First-principles data

GaPO4 in #82 | r²SCAN+rVV10 | magnetization M 0.0 μB/atom